Simulation summary

1. triclinic ordered InTe₀.₅S₂.₅ (P1̄): HSE06+D3 theoretical smallest direct band-gap energy E_g,dir 2.35 eV, mass density 4.62 g/cm3
2. monoclinic CO₄Tl₄ (P2₁/m): r2SCAN theoretical smallest direct band-gap energy E_g,dir 1.04 eV
3. monoclinic BaHfNi₂O₆ (C2): r2SCAN+U theoretical smallest direct band-gap energy E_g,dir 1.63 eV
4. monoclinic Be₂S₃Zn (Cc): r2SCAN+rVV10 theoretical smallest direct band-gap energy E_g,dir 3.71 eV
5. CaLaThB3N6 (P-1): HSE06 theoretical smallest direct band-gap energy E_g,dir 3.54 eV
6. triclinic ordered Ge₀.₅Si₀.₅Se₂ (P1̄): r2SCAN+rVV10 theoretical smallest direct band-gap energy E_g,dir 2.19 eV
7. monoclinic Lu₂MgNO₅Ta (Pc): r2SCANh theoretical smallest direct band-gap energy E_g,dir 5.11 eV, theoretical electronic band gap E_g with SOC included 4.92 eV, mass density 9.36 g/cm3, energy above the convex hull of competing phases 58 meV per atom
8. triclinic GeSSe₂ (P1̄): HSE06 theoretical smallest direct band-gap energy E_g,dir 2.42 eV
9. BaCeO3 (Pnma): HSE06 theoretical smallest direct band-gap energy E_g,dir 4.18 eV, mass density 6.39 g/cm3, energy above the convex hull of competing phases -39 meV per atom; vs observed: optical gap 3.1 eV (powder, onset of absorption edge, air-annealed, optical transmission), density 6.355 g/cm³ (perovskite type, X-ray cell volume)
10. cubic CsLi₃S₄Ti (P4̄3m): HSEsol theoretical smallest direct band-gap energy E_g,dir 4.25 eV, theoretical electronic band gap E_g with SOC included 3.91 eV, mass density 2.23 g/cm3, energy above the convex hull of competing phases 57 meV per atom
11. Mn2MoN3 (Cm): HSE06 theoretical smallest direct band-gap energy E_g,dir 1.23 eV
12. orthorhombic FeO₅ScZn₂ (Pmc2₁): r2SCAN+U theoretical smallest direct band-gap energy E_g,dir 2.92 eV
13. orthorhombic lithium orthoplumbate (Cmcm): HSE06 theoretical smallest direct band-gap energy E_g,dir 3.00 eV, theoretical electronic band gap E_g with SOC included 3.02 eV
14. wurtzite silicon carbide: HSE06 theoretical smallest direct band-gap energy E_g,dir 5.06 eV; vs observed: SiC (cubic, F-43m): smallest direct gap 6.0 eV (300 K)
15. monoclinic NiSe₆SnY₂ (P2₁/c): r2SCAN+rVV10 theoretical smallest direct band-gap energy E_g,dir 0.69 eV
16. orthorhombic Fe₄OTe₅ (Pmc2₁): HSE06 theoretical smallest direct band-gap energy E_g,dir 1.05 eV, theoretical electronic band gap E_g with SOC included 1.01 eV
17. orthorhombic Ag₂GeHfO₅ (Pna2₁): r2SCAN theoretical smallest direct band-gap energy E_g,dir 1.56 eV
18. TiSnO4 (Cmmm): HSE06 theoretical smallest direct band-gap energy E_g,dir 3.40 eV
19. monoclinic IrLaO₅Y (C2/m): HSE06 theoretical smallest direct band-gap energy E_g,dir 1.36 eV, mass density 7.38 g/cm3
20. cubic Fr₂RbSb (F4̄3m): HSE06 theoretical smallest direct band-gap energy E_g,dir 1.19 eV
21. hexagonal Ni₂O₅Si (P6̄m2): r2SCAN+U theoretical smallest direct band-gap energy E_g,dir 2.63 eV
22. tetragonal Ag₄CdF₁₆K₂ (P422): HSE06 theoretical smallest direct band-gap energy E_g,dir 3.78 eV, mass density 4.11 g/cm3, energy above the convex hull of competing phases 7 meV per atom
23. monoclinic Be₈MgP₆ (P2₁/m): HSE06 theoretical smallest direct band-gap energy E_g,dir 1.51 eV
24. zavaritskite (BiOF) (P4/nmm): HSE06 theoretical smallest direct band-gap energy E_g,dir 4.27 eV; vs observed: band gap 3.4 eV